{"compound": "tetragonal AuIrTi4", "space_group": "P4/mmm", "system": "(110) surface, film thickness 8.6 Å", "method": "HSEsol", "theoretical electronic band gap [eV]": 0.00}
{"compound": "monoclinic AgCaSr", "space_group": "C2/m", "system": "(110) surface, film thickness 16.1 Å", "method": "HISS", "theoretical electronic band gap [eV]": 0.00}
{"compound": "monoclinic Al5In3PAs7", "space_group": "Pm", "system": "neutral aluminum monovacancy (VAl) (site 2 of 5), 32-atom host supercell", "method": "r2SCAN+D4", "theoretical widest gap in the density of states around EF [eV]": 0.904, "theoretical energy separation between the highest filled and lowest empty states [eV]": 0.000}
{"compound": "triclinic Pd4Zr2HfAs4", "space_group": "P1", "system": "neutral arsenic monovacancy (VAs) (site 2 of 4), relative to the pure elements, supercell of 33 atoms", "method": "HSE06", "remark": "doubtful: it includes the strain energy of another functional's geometry", "formation energy E_f [eV]": 3.72}
{"compound": "monoclinic RbCl2F", "space_group": "Cm", "system": "(010) surface, film thickness 6.9 Å", "method": "HISS", "theoretical minimum vertical band gap [eV]": 5.038}
{"compound": "Rh2NiGa3", "space_group": "P4/mmm", "system": "Al substituting for Ga (14-fold site), 1 in 12", "method": "PBEsol", "substitution energy E_sub [eV]": -0.65}
{"compound": "monoclinic Sn3RhCa3", "space_group": "C2/m", "system": "(110) surface, film thickness 8.4 Å", "method": "r2SCAN", "work function [eV]": 2.47}
{"compound": "MgZr2Pt2", "space_group": "P4/mbm", "system": "neutral Pt-on-Zr antisite, 30-atom cell", "method": "rev-vdW-DF2", "near-Fermi-level density of states (DOS, window half-width ≈ 0.4 eV) [states/eV per atom]": 0.658}